Calculations on BaSrTiSnO6 in No. 47 (pressure: 5 GPa) with PBE yield a lattice parameter a of 4.032 Å, a lattice constant b of 5.671 Å, a c lattice constant of 5.693 Å, a ρ of 6.218 g/cm3, a mean nearest-neighbour distance of 2.149 Å and a shortest bond length from O to its first coordination sphere of 1.956 Å. Calculations on CoIr3Ni2Si3 in No. 156 with LDA yield a N(E) within ~0.2 eV of E_F of 0.811 states/eV per atom, a near-E_F spin polarization of -8.99 % and a highest spin magnetic moment among all atomic sites of 0.678 μ_B. Calculations on ZrS2 in No. 164 (at the lattice parameters of TiS2) with LDA yield a N(E) within ~0.2 eV of E_F of 0.151 states/eV per atom and a Fermi velocity averaged over the Fermi surface of 4.828 10⁵ m/s. Calculations on MgZnAl4O8 in No. 216 with rSCAN (remark: doubtful: it includes the strain energy of another functional's geometry) yield a ΔE_f of -3.1 eV/atom. With PBEsol, we obtain for InGaO3 in No. 8 (uniaxial [010] strain of -3%) (remark: doubtful) a harmonic average of the effective mass of holes over crystal directions of 1.880 m₀. With LDA, we obtain for TiMoS2Se2 in No. 156 (uniaxial [11-20] strain of +1%) a total energy per atom referenced to zero strain of 0.920 meV/atom and a uniaxial stress σ (positive in tension) of 1.536 GPa. Calculations on MnAuSi in No. 8 with PBE yield a net magnetic moment μ of 0.4 Bohr magnetons per atom. Calculations on a free-standing 2D crystal of SbAsSe2Te with PBE (remark: doubtful) yield an EA of 3.9 eV.